DFT results

compound	symmetry	system	method	remark	result
tetragonal ordered Fe2Ga0.5Al2.5	P4/mmm, no. 123	Zn on the Ga site (ZnGa), site fraction 1/4	DFT-PBEsol	-	ΔE_sub -0.17 eV
orthorhombic MgNiSn2	Cmmm, no. 65	Pd on the Ni site (PdNi), site fraction 1/9	DFT-PBEsol	-	mean density of states in a window of roughly ±0.4 eV centred on E_F 0.367 states/eV per atom
trigonal Ag8Cu	P-3m1, no. 164	-	DFT-r2SCAN	-	a 2.890 Å; lattice parameter c 20.76 Å
Rh6CoPt2	C2/m	-	DFT-PBEsol	-	incompressibility 281 GPa
tetragonal LiMnSb	P4/nmm, no. 129	neutral Li-on-Mn antisite defect (LiMn), 24-atom supercell	DFT-r2SCAN	doubtful: the moment doesn't fit the electron count, so bands are partly filled on this k-mesh	calculated largest gap near E_F 0.678 eV; calculated occupied-unoccupied gap 0.000 eV
orthorhombic Fe3B	Pnma, no. 62	(010) facet, 13.0 Å thick film	HSE12s	-	calculated E_gap 0.00 eV
monoclinic ordered Ga0.375Al0.625As	Cm, no. 8	neutral As-site vacancy (VAs) (site 6 of 6), 32-atom supercell, elemental reference states	DFT (LDA)	doubtful: it includes the strain energy of another functional's geometry	E_form 3.90 eV
trigonal Ba2PdSn6	P-3m1, no. 164	-	DFT-r2SCAN	-	mean density of states in a window of roughly ±0.2 eV centred on E_F 0.355 states/eV per atom
monoclinic Sn2SiGe4C	Pm, no. 6	-	PET-OMat-S (machine-learned potential)	-	incompressibility 61 GPa
orthorhombic CaNbO3	Pnma, no. 62	-	DFT-HSE06	-	calculated E_gap 0.00 eV
tetragonal RbKCaH4	I4mm, no. 107	(100) facet, 8.8 Å thick film	DFT-PBEsol	-	calculated lowest direct bandgap 3.137 eV
C14 Be2W	P63/mmc	Zr substituting for W, 1 in 12	DFT-r2SCAN	-	mean density of states in a window of roughly ±0.4 eV centred on E_F 0.273 states/eV per atom
monoclinic Y3Ag2Al7	C2/m, no. 12	Cd on the Al site (CdAl) (6-fold site), site fraction 1/21	DFT (LDA)	doubtful: it includes the strain energy of another functional's geometry	ΔE_sub 0.58 eV
tetragonal ScGa2AlN4	P-4m2, no. 115	-	DFT-HSE06	-	calculated largest gap near E_F 3.495 eV; calculated occupied-unoccupied gap 3.495 eV
tetragonal Pt5Zn4Ga	P4/mmm, no. 123	(110) facet, 8.0 Å thick film	r²SCAN+SOC	doubtful	mean density of states in a window of roughly ±0.2 eV centred on E_F 0.359 states/eV per atom
CN	-	(010)-oriented film, t ≈ 11 Å, outermost C atoms replaced with Ge	HISS	doubtful: this k-mesh is coarse for a metal	WF 5.03 eV